crystal	symmetry	method	remark	result
Zn2V2O7(110) (C2/m)/Li2CN2(101) (I4/mmm) junction, lattice match 2	-	r2SCAN+rVV10 with HSE06 band edges	-	barrier height for holes going from Zn2V2O7 to Li2CN2 -2.12 eV; barrier height for electrons going from Li2CN2 to Zn2V2O7 -3.58 eV
SrMg2Sb2(0001) (P-3m1)/Ge(111) (Fd-3m) junction	-	r2SCAN+rVV10 with HSE06 band edges	-	barrier height for holes going from SrMg2Sb2 to Ge -0.222 eV; barrier height for electrons going from Ge to SrMg2Sb2 0.402 eV
Na(110) (Im-3m) on TiPtSn(110) (F-43m)	-	r2SCAN+rVV10	-	smallest cross-interface atomic separation 3.02 Å; potential step due to the interface dipole -1.76 eV
Al(110) (Fm-3m) on TlAsS2(001) (P21/c)	-	r2SCAN+rVV10	-	smallest cross-interface atomic separation 2.24 Å; potential step due to the interface dipole 0.231 eV
WS2(0001) (P63/mmc)/CdSe(10-10) (P63mc) junction	-	r2SCAN+rVV10 with HSE06 band edges	-	barrier height for holes going from WS2 to CdSe 0.524 eV; barrier height for electrons going from CdSe to WS2 0.570 eV
Ti4N (130)	Cmmm	DFT-r2SCAN	-	electron work function 3.8 eV
alarsite (AlAsO4)	-	DFT-r2SCAN	-	net magnetic moment μ 0.0 μB per atom
Bi(0001) on top of ZrO2(001) (baddeleyite structure)	-	r2SCAN+rVV10	this method failed a lab check: a work of adhesion's change between two substrates	interface separation energy 0.430 J/m^2; interfacial work of adhesion (bounded above by 2γ of the metal) 0.432 J/m^2; equilibrium contact angle 67.2 °